At the r2SCAN ΔSCF on r2SCAN+rVV10 geometries level, a C atom (bonded to 3 H and Al) of intact adsorbed AlMeCl2 on bare Mo(110) slab (adsorbed at an areal density of 0.89/nm²) (remark: not checked against measurements; at best metastable, as a reacted form is lower) shows an initial-state part of the C 1s shift (relative to C bonded to 3 H and Al in gaseous AlMeCl2, after adding the adsorbate-free surface's work function) of -0.42 eV.
According to r2SCAN ΔSCF on r2SCAN+rVV10 geometries, a C atom (in C8H8O2Ru; bonded to O and Ru; one of 2 alike) of the adsorbed product of the step Ru(chd)(CO)3 → Ru(chd)(CO)2* + CO (chd = 1,3-cyclohexadiene) on hydroxylated monoclinic HfO2(-111) surface (2.3 terminal OH/nm², 2.3 bridging OH/nm²) (adsorbed at an areal density of 0.76/nm²) (remark: not checked against measurements; the product may have lower forms) has an initial-state part of the C 1s shift (relative to C bonded to O and Ru in gaseous Ru(chd)(CO)3) of -0.21 eV.
At the PBEsol ΔSCF on HSE06 geometries level, a C atom (bonded to 1 C at 1.51 Å and 3 Si at 1.94 to 1.98 Å; bonded to the added C; 1.1 Å into the 4H-SiC from the interface) at interstitial C (charge +1; spin moment 1 μB; 0.9 Å into the 4H-SiC from the interface) in a stack of SiO2 on 4H-SiC(1-100) (remark: atoms' shifts narrowly missed their lab check; one small model of the interface; includes a wider rearrangement of the stack; atoms move off their sites) shows an initial-state part of the C 1s shift (relative to the same atom without the defect) of 1.62 eV and a final-state (screening) part of the C 1s shift (relative to the same atom without the defect) of -0.20 eV.
According to r2SCAN ΔSCF on r2SCAN+rVV10 geometries, a C atom (in C5H14AlO; bonded to 3 H and Al; one of 2 alike) of reacted AlMe2(OiPr) (turned into C5H14AlO (with H from the slab, on O)) on O-terminated TiN(111) (1 ML of O on the sites of the next N layer, with H on one third of the O atoms) (adsorbed at an areal density of 1.08/nm²) (remark: not checked against measurements; an idealized termination; other products may be lower) has an initial-state part of the C 1s shift (relative to C bonded to 3 H and Al in gaseous AlMe2(OiPr), after adding the adsorbate-free surface's work function) of -0.32 eV.
According to r2SCAN ΔSCF on r2SCAN+rVV10 geometries, a C atom (in C2F3; bonded to 2 F and C, and to Si of the surface) of reacted hexafluorobutadiene (split into C2F3 (on N and Si), C2F2 (on N and Si) and F (on Si)) on pristine (0001) facet of β-phase Si3N4 (adsorbed at an areal density of 0.67/nm²) (remark: not checked against measurements; the surface is metastable, as it has a lower form; other products may be lower) has an initial-state part of the C 1s shift (relative to C bonded to 2 F and C in gaseous C4F6) of -0.25 eV.